First-principles data

crystal  space group  system  theory  remark  result
Ga-Zn-O in the amorphous phase (Ga:Zn at. ratio 2:1)  -  O atom (bonded to 3 Ga; 2.59 Å from the defect) at an O vacancy holding one H (charge +1; as H on metal; the missing O was bonded to 2 Ga and 1 Zn; nearest metals Zn at 1.9 Å, Ga at 2.0 Å, Ga at 2.5 Å, Ga at 3.1 Å and Ga at 3.2 Å)  LAK on r2SCAN geometries  such values missed their lab check; a learned potential made the glass  quadrupole coupling C_Q of ¹⁷O 5.25 MHz
gaseous Co(Me-amd)(SiH3)  -  Me-amd: N,N'-dimethylacetamidinate  ωB97X-D3(BJ)  -  dipole moment 5.83 D
4H-SiC  -  (P_C + As_Si) complex, hk configuration, C(h) and Si(k) sites, total magnetic moment 1 μ_B for q = +1 and 0 μ_B for q = 0  HISS  one charge is never the lowest (negative U); the same atoms are lower as another defect  mass-weighted displacement ΔQ between the charge states (+1/0) 2.29 amu^½ Å; largest displacement of an atom between the charge states (+1/0) 0.25 Å
breakdown of CCHC(CC)CC already adsorbed on Al/Ru-terminated RuAl(110) into CCHCCC* and C2*  -  -  harmonic transition-state theory on RPBE//rev-vdW-DF2  -  log10 of the forward rate constant in s⁻¹ (200 °C) 1.5; log10 of the forward rate constant in s⁻¹ (300 °C) 3.6; log10 of the forward rate constant in s⁻¹ (400 °C) 5.1; log10 of the backward rate constant in s⁻¹ (300 °C, per site at unit coverages) 4.8
otherwise H-covered Si(110)  -  band of the Si-H stretch of SiH bonded to three Si (2 modes per cell) beside the reacting site before the step SiH3CH3(g) → SiH3* + CH3* (at two bonded surface atoms (bare Si and bare Si)), 1.3 nm² cell  rev-vdW-DF2  not checked against measurements  infrared intensity (per cell, field normal to the surface) 15 km/mol
surface reaction SiH3CH3(a) → SiH2CH3(a) + H(a) on the Si termination of CoSi2(111) in the presence of 16.1 preadsorbed Si atoms per nm²  -  1.12 nm² surface supercell  harmonic transition-state theory on r2SCAN+rVV10//rev-vdW-DF2  the same calculation in rev-vdW-DF2 missed its lab check on clean surfaces' barriers  log10 of the forward rate constant in s⁻¹ (200 °C) 6.9; log10 of the forward rate constant in s⁻¹ (300 °C) 7.7; log10 of the forward rate constant in s⁻¹ (400 °C) 8.3; log10 of the backward rate constant in s⁻¹ (300 °C, per site at unit coverages) -1.2; log10 of the reaction probability per collision from the gas (300 °C) -4.8
reaction cyclo[C(CHCH)CHCHCHCH]* → CHCHCHCHCCHCH* on Ni/Si-terminated NiSi(010) (axes b < a < c)  -  -  harmonic transition-state theory on optB88-vdW//rev-vdW-DF2  the same calculation in rev-vdW-DF2 missed its lab check on barriers  log10 of the forward rate constant in s⁻¹ (200 °C) 2.0; log10 of the forward rate constant in s⁻¹ (300 °C) 4.0; log10 of the forward rate constant in s⁻¹ (400 °C) 5.5; log10 of the backward rate constant in s⁻¹ (300 °C) 2.6
2H-AlN  -  (Zr_Al + B_Al) complex, charge 0, spin 1/2, about C1 symmetry, nucleus: N with 4 Al at 1.90 to 1.92 Å, 3.5 Å from the atom with the most spin  PBEsol on HSE06 geometries  -  isotropic ¹⁴N hyperfine coupling a 9.31 MHz; axial ¹⁴N hyperfine coupling b (A∥ = a + 2b) 0.49 MHz; quadrupole coupling eQVzz/h of ¹⁴N 0.40 MHz; net spin on the atom (in its Voronoi cell) 0.025 electrons
rhombohedral Bi3SbTe6  R-3m  Mg_i, ordered phase of the alloy  DD-RSH-CAM  -  distance from the Mg atom to its nearest neighbour, Te (charge +2) 2.91 Å
amorphous In-Ga-Zn oxide (In:Ga:Zn = 1:3:6)  -  O atom (bonded to 1 Ga and 2 Zn; 3.85 Å from the defect) at an O vacancy with one H 4.2 Å away (charge -1; as H on metal; the missing O was bonded to 1 Ga and 3 Zn; the metals nearest to the vacant site are Zn at 1.4 Å, Zn at 1.4 Å, Zn at 1.6 Å, Zn at 3.4 Å and Zn at 3.4 Å)  LAK on r2SCAN geometries  such values missed their lab check; a learned potential made the glass; metals trap two of the electrons, and in HSE06 such forms are almost never as stable as charge +1  quadrupole coupling C_Q of ¹⁷O 5.20 MHz
Ge wet-etch step modeled by Ge-Ge cleavage of the Ge(GeH3)(OH)F-GeH3 cluster with F⁻(aq)  -  with 3 extra explicit water molecules and 1 M etchant, via an associative route other than the lowest route identified  ωB97M-V/SMD//B3LYP-D4  this method missed its lab check; rough, as a constrained structure stands in for a saddle; ωB97M-V's barriers for Ge and SiGe are far above those from measured etch rates  Gibbs energy barrier at 25 °C (largest rise from the reactants or any minimum reached first) 123.1 kJ/mol
tetragonal Al2Cu  I4/mcm  cadmium diffusion via vacancies, replacing aluminum, with an aluminum-site vacancy as its partner  PBEsol on r2SCAN geometries  the same calculation in r2SCAN missed its lab check; an upper bound  activation energy of diffusion at a fixed vacancy concentration 0.50 eV
a single B adatom on Mo(211)  -  -  r2SCAN+rVV10  this method missed its lab check on barriers; the saddle lies beneath the surface; the slab's magnetism may be an artefact  hopping diffusion barrier in the second easiest direction 1.915 eV
one N atom on free-standing graphene with a Stone-Wales defect  -  -  r2SCAN+rVV10  barely checked against measurements; bonds of the sheet break open; new bonds form within the sheet  energy relative to ½ N2 (at its deepest site) 1.26 eV; energy relative to an adatom on the pristine sheet (at its deepest site) -3.06 eV
a free-standing (001) film of 6 cation layers cut from polar orthorhombic (Pca21) ZrO2  -  polar axis c, with 1 H2O taken up on each face per 27 Å² cell, faces named by its polarization as cut  r2SCAN+rVV10  not checked against measurements; the film left that phase as it relaxed, and what it became depends on the search  change from the bulk in the spacing between cation layers 1 and 2 (counted from the polarization's positive face) 3.7 %
cubic ZrN  Fm-3m  magnesium diffusion via vacancies, Zr-substitutional, in a pair with V_Zr, rich limits at Δμi = 0 or zero vacancy formation energy, whichever is reached first, without other compounds  RPBE on r2SCAN geometries  the same calculation in r2SCAN missed its lab check; diffusion in real samples may be far faster  activation energy of diffusion with equilibrium vacancies (Zr-rich) 5.78 eV; activation energy of diffusion with equilibrium vacancies (N-rich) 3.81 eV
alpha-Al2O3  -  (O_i + Ge_Al) complex, charge 0, spin 1/2, about C1 symmetry, nucleus: O with 4 Al at 1.82 to 1.99 Å, 2.16 Å from the atom with the most spin  hybrid DFT (HSE06)  this charge is never the stable one  principal ¹⁷O hyperfine value (smallest in size) -22.0 MHz; principal ¹⁷O hyperfine value (middle in size) -22.1 MHz; principal ¹⁷O hyperfine value (largest in size) -45.8 MHz; core-polarization part of the isotropic ¹⁷O hyperfine coupling 5.91 MHz
bare WC(0001), ending in W  -  ordered monolayer of the carboxylic acid C13H26O2 (R-COOH → RCOO* + ½ H2, R = dodecyl), 4.55 molecules per square nanometre, with 1 in the computational cell  rev-vdW-DF2  not checked against measurements; a carboxylate has bent over, and binds through its carbon too  reaction energy per molecule (from the uncoated surface and the gas, negative if favourable) -2.98 eV; reaction energy per area (from the uncoated surface and the gas, negative if favourable) -13.6 eV/nm²
a Si vacancy near the interface of Si3N4 on Si(001)  -  3.8 Å into the Si from interface 1, at a site bonded to 4 Si, Fermi level at the VBM of Si, against Si  DFT (r2SCAN)  one site in one model; the defect moves or rebonds away from this site; includes a wider rearrangement of the stack; not converged with the cell's size; not checked against measurements  formation energy (charge -2) 4.11 eV
reaction Pt(CH3)(Cp)* → Pt(CH3)* + (Cp)* on Pt(111)  -  -  harmonic transition-state theory on r2SCAN+rVV10//rev-vdW-DF2  the same calculation in rev-vdW-DF2 missed its lab check on barriers; the saddle has no imaginary mode on a rigid slab  log10 of the backward rate constant in s⁻¹ (300 °C, per site at unit coverages) 7.0
S out-diffusion at Sc-terminated ScSi(010)  -  axes c < a < b, 1.7 S atoms/nm², from its most stable site 2.15 to 4.3 Å deep to that up to 2.15 Å deep  r2SCAN+rVV10 on rescaled rev-vdW-DF2 geometries  not checked against measurements; metastable, as a structure with a displaced host atom lies over 1 eV lower; a whole plane shifted sideways, so it may depend on the slab's size; a lower route may have been missed; the saddle leads to a state with a displaced host atom; not the effective barrier, as the route passes a lower minimum that would trap the atom  energy of the saddle point relative to the starting site (without zero-point energy) 1.31 eV
Al(CH3)3Cl* → Al(CH3)3* + Cl* step on a η2-CuAl(001) slab with Al/Cu termination, Miller indices referred to axes b < c < a  -  -  r2SCAN+rVV10//rev-vdW-DF2  the same calculation in rev-vdW-DF2 missed its lab check; the saddle has no imaginary mode on a rigid slab; an earlier saddle may be higher  activation barrier from the adsorbed reactant 0.05 eV
entrance-channel complex of the gas-phase WOF4 + SiH2I2 → WOF3I + SiH2FI exchange reaction  -  multiplicity: singlet  ωB97X-D3(BJ)  -  entropy at 298 K and 1 bar relative to the separated reactants -154.1 J/(mol K); total Hirshfeld charge on the first reactant's atoms -0.16 e
hafnon (HfSiO4)  -  (Ti_Hf + P_Si) complex, C1-symmetric defect with net charge -3  HSE06 at r2SCAN's lattice  -  mean distance from P to 3 O neighbours (for the defect's P) 1.575 Å
the reaction Al(N(CH3)2)2F* → Al(N(CH3)2)2* + F* on Al-terminated Ni2Al3(10-11)  -  -  optB88-vdW//rev-vdW-DF2  this method puts whole depositions too far uphill  reaction energy (each species adsorbed separately) 0.56 eV
4H-SiC (P63mc) with a substitutional Zn concentration of 1.3×10²¹/cm³ (2.78% of C lattice sites)  -  periodically repeated neutral dopants, h site coordinated by 4 Si, r2SCAN lattice constants of the pristine host, site symmetry 3m, no SOC  DFT (r2SCAN)  not checked against measurements; another form is close in energy, and other methods may prefer it  band velocity relative to the undoped band's (corrected for the array's band folding, valence band, at the level that one hole per dopant would reach) 0.92; spectral weight kept by the unfolded band (valence band, at the level that one hole per dopant would reach) 76 %; share of the band on Zn (valence band, at the level that one hole per dopant would reach) 0.4 %; share of the band on the replaced atom before doping (valence band, at the level that one hole per dopant would reach) 2.1 %
wurtzite GaN  -  (S_N + Mn_Ga) complex, charge 0, spin 5/2, about Cs symmetry, nucleus: Mn with 3 N at 2.02 to 2.03 Å and 1 S at 2.33 Å, part of the defect and with the most spin  r2SCAN on HSE06 geometries  not checked against measurements  quadrupole coupling eQVzz/h of ⁵⁵Mn 70.4 MHz
N on O's site with added H near the interface of amorphous Al2O3 on amorphous InGaZnO4  -  6.6 Å into the amorphous InGaZnO4 from interface 2  hybrid DFT (HSE06)  one site in one model; the passivant doesn't stay bonded at the defect; this method missed its lab check  isotropic N-14 hyperfine coupling of the atom with the most spin (charge state +4) 25.1 MHz
Mo at the coincidence boundary between Ru (0001) and hexagonal wurtzite AlN (000-1) terminated by N  -  substituting on the most compressed Ru site, one solute atom per 0.76 nm², matched at 4:3 surface cells, rotated by 30°, AlN strained by 0.5% and 0.5%  DFT (r2SCAN)  not checked against measurements; an idealized interface, with no sites tried inside the AlN  segregation energy from a substitutional site in bulk Ru (negative if bound) -0.21 eV
unfunctionalized NiAl(110)  -  ordered monolayer of the phosphonic acid C12H27O3P (R-PO(OH)2 → RPO3* + H2, R = dodecyl), 4.33 molecules per square nanometre, with 1 in the computational cell  BEEF-vdW on rev-vdW-DF2 geometries  not checked against measurements  reaction energy per molecule (from the uncoated surface and the gas, negative if favourable) -2.58 eV; work function of the uncoated surface 4.93 eV
a-In–Ga–Zn–O with cation ratio In:Ga:Zn = 3:2:1  -  O atom (neighbours Ga at 1.92 Å (which has 4 O), Ga at 1.96 Å (4 O), Ga at 1.97 Å (4 O), In at 2.45 Å (6 O); 2.22 Å from the defect) at an O vacancy (charge +2; the missing O was bonded to 1 In and 2 Ga; nearest metals Ga at 1.9 Å, Ga at 2.1 Å, In at 2.1 Å, In at 3.3 Å and Ga at 3.5 Å)  DFT (r2SCAN)  such values missed their lab check; a learned potential made the glass; includes a lasting rearrangement of the glass  quadrupole coupling C_Q of ¹⁷O 2.97 MHz; field-gradient asymmetry η 0.16
cubic ordered Mg0.75Cd0.25Te  P-43m  Co_i, ordered alloy, under the most favorable growth conditions for the defect, Δμ_Co = 0 eV relative to the elemental phase  r2SCAN+rVV10 with HSE06 band edges  a lower state may be missing; not checked against measurements  formation energy with Fermi level at valence band top (charge +2) -0.30 eV; formation energy with Fermi level at valence band top (charge +1) 0.37 eV; formation energy with Fermi level at valence band top (charge 0) 2.85 eV; formation energy with Fermi level at valence band top (charge -1) 5.15 eV; formation energy with Fermi level at valence band top (charge -2) 8.45 eV; formation energy with Fermi level in mid gap 1.75 eV